First-principles data

1. NaTl3MnCl6 in R-3c: r2SCAN+U+rVV10 hole effective mass in the ab plane 2.8 m_0, c-axis hole mass m_h,c 8.1 m_0
2. CsBaNbO4 in P21/m: r2SCAN+rVV10 shifted to the HSE06 gap direct optical absorption onset E_onset at 1 μm⁻¹ 6.20 eV, computed optical absorption onset relative to E_g 0.27 eV, direct optical absorption onset E_onset at 10 μm⁻¹ 6.68 eV, linear absorption coefficient (direct transitions, 589 nm) 0.00 per μm, maximum theoretical PV efficiency for a 0.5-micrometer-thick absorber (direct absorption only) 0.0 %
3. Sr3Ni6As2P4 in Immm: DFT (r2SCAN) plasma frequency 4.00 eV, root-mean-square Fermi velocity 4.20 ×10⁵ m/s, ρλ 13.8 ×10⁻¹⁶ Ω m², lowest free-carrier plasma energy 2.90 eV, maximum plasma frequency 4.93 eV, resistivity scaling figure of merit ρλ for the best axis 9.18 ×10⁻¹⁶ Ω m²
4. Mn3Cr3V2O16 in P1: r2SCAN+U d_NN(V–O) 1.73 Å, d_NN(Cr–O) 1.79 Å, d_NN(Mn–O) 1.84 Å
5. Ba2LaRh9 in R-3m: DFT (r2SCAN) distance between nearest rhodium atoms 2.58 Å, d_NN(La–Rh) 3.12 Å, d_NN(Ba–Rh) 3.19 Å
6. Zn3BeTe4 in P-43m: r2SCAN shifted to the HSE06 gap with spin–orbit coupling linear absorption coefficient (direct transitions, 589 nm) 0.00 per μm, maximum theoretical PV efficiency for a 0.5-micrometer-thick absorber (direct absorption only) 9.8 %
7. Mg2CrTi3S8 in R-3m: DFT (r2SCAN) bulk modulus K 82 GPa
8. CsNiThSe3 in P-1: r2SCAN+rVV10 distance between nearest nickel atoms 2.40 Å, d_NN(Ni–Se) 2.41 Å, d_NN(Th–Se) 2.82 Å, d_NN(Cs–Se) 3.50 Å
9. TaCoRhGa in F-43m: DFT (r2SCAN) (remark: metallic, and in good metals electrons carry most of the heat) bulk modulus divided by modulus of rigidity 2.73, longitudinal wave velocity 5.20 km/s, v_t 2.58 km/s, average speed of sound 2.89 km/s, T_D 357 K, minimum lattice thermal conductivity κ_min 0.99 W/(m·K)
10. YTiTaIr2 in I-4m2: DFT (r2SCAN) Im ε_inter at ħω = 3 eV 12, Im ε_inter at ħω = 5 eV 15
11. RbOH in Cmc21: DFT (r2SCAN) C44 15.6 GPa, C55 21.2 GPa, C66 6.4 GPa
12. C13H15ClMoO3 in P-1: r2SCAN+rVV10 number of 4d electrons per molybdenum atom in filled states 4.9, occupied Mo 4d band centre relative to the VBM -2.47 eV, number of 1s electrons per hydrogen atom in filled states 0.7, occupied H 1s band centre relative to the VBM -5.06 eV, number of 2p electrons per carbon atom in filled states 2.8, occupied C 2p band centre relative to the VBM -5.18 eV
13. Ba2InSb2 in Cmc21: r2SCAN+rVV10 heat of formation -1.0 eV/atom
14. Cu3AuZn4 in P4/mmm: DFT (r2SCAN) d_NN(Cu–Zn) 2.56 Å, d_NN(Au–Zn) 2.69 Å
15. Na2LiTlCl6 in R3: r2SCAN+rVV10 in-plane (ab) electron effective mass 1.6 m_0, electron m* (∥ c) 1.7 m_0
16. Ni3RuGe2 in Pmc21: DFT (r2SCAN) real part of the relative permittivity at 633 nm 2.0, imaginary part of the dielectric constant at a wavelength of 633 nm 23